First-principles data

We ran LDA on Pb2Ge2TeSe3 (space group Cm) and found that its Voigt–Reuss–Hill shear modulus is 20.38 GPa, its isotropic Young's modulus in the Voigt–Reuss–Hill (VRH) scheme is 53.40 GPa, its Γ-point frequency of the computational cell's topmost phonon branch is 167.8 cm⁻¹, its νH is 0.310, its polycrystalline P-wave velocity is 3.191 km s⁻¹ and its vt (polycrystal) is 1.675 km s⁻¹.

We ran EAM (force field) on a (100) slab of Ag-Al compound Ag3Al (space group Pmmn, #59) (6.9 Å thin film) and found that its surface energy per unit area is 0.94 J/m2.

We ran MACE-MPA-0 (machine-learned potential) on ordered Hf1.5Zr1.5N2O3 (space group Cm, #8) and found that its Voigt–Reuss–Hill shear modulus is 76.27 GPa, its isotropic Young's modulus in the Voigt–Reuss–Hill (VRH) scheme is 199.7 GPa and its νH is 0.309.

When a substitutional Sc impurity at the Hf site (ScHf) in MoSi2-type Hf2Cu (on 1 of 18 sublattice sites) is calculated with PET-OMat-S (machine-learned potential), the substitution energy is 0.18 eV.

When a substitutional Li impurity at the Cd site (LiCd) in cadmium mercury sulfide CdHg2S3 (space group P3m1, #156) (on 1 of 4 sublattice sites) is calculated with SevenNet-l3i5 (machine-learned potential), the substitution energy is -0.58 eV.

We ran LDA on a sheet of Zn3SiSe (space group P3m1) (2 layers) and found that its cleavage energy Ecl is 0.46 J/m2.

We ran optB88-vdW on the (10-10) surface of wurtzite CdSe (space group P63mc) (7.5 Å film) and found that its conduction band minimum below the vacuum level is 4.59 eV. As measured, CdSe (wurtzite, P63mc) has an electron affinity of 4.95 eV (300 K).

When a sheet of hafnium tantalum telluride HfTaTe4 (space group P2/m, #10) (2 ML) is calculated with r2SCAN+rVV10, the density of states within about 0.2 eV of the Fermi energy is 0.492 states/eV per atom.

We ran HSE06@PBE on HfMoN2O2 (110) (space group C2/m, #12) (3.7 Å thin film) and found that its conduction band minimum below the vacuum level is 3.71 eV.

When substitutional Ba on the Th site in beta-ThNi2P2 (dopant: Ba, 12.5%) is calculated with r2SCAN, the density of states within about 0.4 eV of the Fermi energy is 0.393 states/eV per atom.

We ran PBE on ordered Ta0.5Nb0.5As0.5P0.5 (100) (space group Imm2, #44) (6.7 Å thin film) and found that its density of states within about 0.2 eV of the Fermi energy is 0.506 states/eV per atom.

When pyrite-type nickel disulphide is calculated with revPBE, the density of states within about 0.4 eV of the Fermi energy is 0.711 states/eV per atom.

When lithium alanate (110) (space group P-43m, #215) (14.2 Å thin film) is calculated with PBEsol, the valence band maximum below the vacuum level is 6.73 eV.

When β-gallium sesquioxide (110) (space group C2/m, #12) (12.0 Å thin film) is calculated with PBE, the valence band maximum below the vacuum level is 6.84 eV.

When the hafnium tungsten oxide HfWO4 (space group Pc, #7) is calculated with LDA (remark: doubtful: the average over energy may be far from the value at the Fermi level itself, and can even change the other way), the density of states within about 0.4 eV of the Fermi energy is 0.364 states/eV per atom.

When a sheet of ordered Sc2Se0.5Te2.5 (space group Cm, #8) (thickness 1 layer) is calculated with rev-vdW-DF2, the cleavage energy Ecl is 0.34 J/m2.

We ran MEAM (force field) on the (010) surface of Mn2Fe3 (space group Fmmm) (5.9 Å film) and found that its surface energy per unit area is 2.01 J/m2.

When ordered Ge0.5Si0.5O2 (001) (space group P21/c, #14) (9.4 Å thin film) is calculated with PBE0@PBE, the calculated Eg^dir is 5.147 eV.

When NbMoS2Se2 (space group Pm, #6) is calculated with r2SCAN+D3(BJ), the cell volume per atom is 20.0 Å3/atom.

We ran r2SCAN on a sheet of molybdic anhydride-II (2 ML) and found that its valence band maximum below the vacuum level is 8.84 eV. As measured, MoO3 (Pnma) has an ionisation energy of 9.5 eV.

When Ga3PAsSb (100) (space group Imm2, #44) (4.0 Å thin film) is calculated with revPBE, the valence band maximum below the vacuum level is 4.62 eV.

When a sheet of 3R-zinc thioindate (thickness 1 layer) is calculated with PBE+D3, the cleavage energy Ecl is 0.70 J/m2.

When potassium hexafluororhodate(IV) (space group P-3m1, #164) is calculated with HSE06, the maximum site-projected spin moment is 0.631 μB.

When a substitutional Sc impurity at the Nb site (ScNb) (site 1 of 3) in tantalum niobium carbide TaNbC (space group P3m1, #156) (8.33% Sc-doped) is calculated with PBE, the density of states within about 0.4 eV of the Fermi energy is 0.415 states/eV per atom.